Calculated properties

wurtzite ZnO (space group P63mc), vacancy of O next to a vacancy of Zn, charge +2, spin 1, about Cs symmetry, nucleus: O with 4 Zn at 1.95 to 1.98 Å, 3.04 Å from the atom with the most spin, mean of 2 alike, the lower in isotropic coupling's size of 2 such / PBEsol on HSE06 geometries / isotropic ¹⁷O hyperfine coupling a -0.33 MHz / axial ¹⁷O hyperfine coupling b (A∥ = a + 2b) -2.77 MHz / quadrupole coupling eQVzz/h of ¹⁷O -0.51 MHz / net spin on the atom (in its Voronoi cell) 0.040 electrons
Rh (space group Fm-3m, no. 225), pair of nitrogen and oxygen interstitials, 108-site supercell, pair separation 2.30 Å, 1 common host neighbor, N coordinated by 4 Rh and O by 4 Rh / PBEsol on rescaled r2SCAN geometries (remark: not checked against measurements) / binding energy (positive if they attract) -1.149 eV
amorphous indium gallium zinc oxide with an atomic ratio of In:Ga:Zn = 1:3:2, O atom (neighbours Ga at 1.82 Å (which has 4 O), Zn at 1.94 Å (4 O), Zn at 1.98 Å (4 O); 2.89 Å from the defect) at an O vacancy (charge +2; the missing O was bonded to 3 Ga; nearest metals Ga at 2.3 Å, Ga at 2.6 Å, Ga at 2.8 Å, Ga at 2.8 Å and Zn at 2.9 Å) / HSE06 ΔSCF on r2SCAN geometries (remark: not checked against measurements; a learned potential made the glass; without the cell's charged background, about 0.2 eV higher per unit of positive charge) / core-level O 1s binding-energy shift (relative to its element's mean in the defect-free film) 0.14 eV
Mo_i in amorphous Al2O3, charge state +3, ground-state site in each structural model, averaged over models / r²SCAN (remark: this method missed its lab check; a learned potential made the glass) / distance from Mo to its nearest atom 2.05 Å
gaseous SeMe(iPr), name: isopropyl(methyl)selenium / ωB97M-V//ωB97X-D3(BJ) / vertical ionization energy 8.09 eV
diamond cubic Si (space group Fd-3m), C on Si's site, neutral, 1e20 defects/cm³ / r2SCAN + T-matrix and Boltzmann transport (remark: this method missed its lab check) / mean phonon-defect scattering rate from the force-constant change alone (1 THz) 0.012 ns⁻¹ / mean phonon-defect scattering rate from the force-constant change alone (1.5 THz) 0.070 ns⁻¹ / mean phonon-defect scattering rate from the force-constant change alone (2 THz) 0.28 ns⁻¹ / mean phonon-defect scattering rate from the force-constant change alone (3 THz) 2.9 ns⁻¹ / mean phonon-defect scattering rate from the force-constant change alone (4 THz) 26 ns⁻¹ / mean phonon-defect scattering rate from the force-constant change alone (6 THz) 99 ns⁻¹
AlB2-type TaB2 (space group P6/mmm), r2SCAN structure / LAK / ballistic conductance per area (across the (0001) plane) 1.35 ×10¹⁵ S/m² / ballistic conductance per area (across the (10-10) plane) 1.29 ×10¹⁵ S/m² / ballistic conductance per area (across the (11-20) plane) 1.31 ×10¹⁵ S/m² / ballistic conductance per area (across the (10-11) plane) 1.31 ×10¹⁵ S/m²
splitting of a free GaHF2 molecule into neutral GaHF and F fragments / CCSD(T)//ωB97X-D3(BJ) (remark: not checked against measurements) / bond dissociation energy at 0 K 5.54 eV
amorphous indium gallium zinc oxide with an atomic ratio of In:Ga:Zn = 10:1:1, O atom (bonded to 4 In; 3.78 Å from the defect) at an O vacancy (charge +2; the missing O was bonded to 4 In; nearest metals In at 2.1 Å, In at 2.3 Å, In at 2.7 Å, In at 2.9 Å and In at 3.2 Å) / r²SCAN (remark: such values missed their lab check; a learned potential made the glass) / quadrupole coupling C_Q of ¹⁷O -2.52 MHz / field-gradient asymmetry η 0.58
gas-phase dissociative ionization e⁻ + NiCp(OH) → Ni(OH)⁺ + Cp + 2 e⁻ / B2GP-PLYP-D3(BJ)//ωB97X-D3(BJ) (remark: not checked against measurements) / thermochemical threshold energy at 0 K 11.89 eV
loss of one F atom from adsorbed SiH3F to the surface, forming SiH3* and F*, on Si-terminated NbSi2(10-12) / r2SCAN+rVV10//rev-vdW-DF2 (remark: the same calculation in rev-vdW-DF2 missed its lab check) / activation barrier from the adsorbed reactant 0.60 eV / energy of the transition state relative to the gas-phase reactant -0.49 eV
adsorbate-free Al (111) facet, surface Al atom (bonded to 9 Al, and to In of the adsorbate; 0.1 Å above the adsorbate-free surface's top heavy atom; one of 2 alike) beside reacted InMe3 (split into C2H6In (on Al) and CH3 (on Al)), adsorbed at a surface density of 0.91 × 10¹⁴ per cm² / RPBE ΔSCF on r2SCAN+rVV10 geometries (remark: its lab check passed, but had no case like this; other products may be lower) / core-level Al 2p3/2 binding energy (from the Fermi level, calibrated to one measured line) 72.56 eV / core-level Al 2p3/2 binding-energy shift (relative to the substrate's own line) -0.09 eV